Simulation summary

Compound; System; Method; Remark; Result
Ni3GeTe2; sheet; MS-B86bl; -; DOS within ~0.2 eV of EF 0.519 states/eV per atom
Co2AsTe2; freestanding sheet, two layers, turned 180°, Te over Co; rVV10; -; "DOS within ~0.2 eV of EF 0.635 states/eV per atom; adhesion energy between the two layers 0.487 J/m^2"
Ta2CSeTe; freestanding sheet, two layers, parallel, Te over C; HSE06+D3(BJ); -; DOS within ~0.2 eV of EF 0.168 states/eV per atom
TaSe2; freestanding sheet, two layers, turned 180°, Se over Se; r2SCAN+rVV10; -; DOS within ~0.2 eV of EF 0.545 states/eV per atom
NbSeTe; freestanding sheet, two layers, turned 180°, Se over Nb; r2SCAN+rVV10; -; DOS within ~0.2 eV of EF 0.986 states/eV per atom
CoSe; sheet, two layers, parallel, Se over a hollow; DFT (LDA); -; "DOS within ~0.2 eV of EF 0.964 states/eV per atom; adhesion energy between the two layers 0.208 J/m^2"
HfBiTe; freestanding sheet; HSE06+D3(BJ); -; DOS within ~0.2 eV of EF 0.357 states/eV per atom
PbZnSe2; freestanding sheet, two layers, turned 180°, Se over Se; mBEEF; -; DOS within ~0.2 eV of EF 0.381 states/eV per atom
SnAsSe3; freestanding sheet, two layers, parallel, Se over Se; DFT-r2SCAN; -; DOS within ~0.2 eV of EF 0.490 states/eV per atom
InSb2Te4; freestanding sheet, two layers, turned 180°, Te over a deeper Te; r2SCAN+D3(BJ); doubtful; DOS within ~0.2 eV of EF 0.474 states/eV per atom
Ni3GaTe2; freestanding sheet, two layers, turned 180°, Te over Te; r2SCAN+D3(BJ); -; "DOS within ~0.2 eV of EF 0.589 states/eV per atom; adhesion energy between the two layers 0.362 J/m^2"
SnZnS2; freestanding sheet, two layers, parallel, S over S; rVV10; -; "DOS within ~0.2 eV of EF 0.347 states/eV per atom; adhesion energy between the two layers 0.450 J/m^2"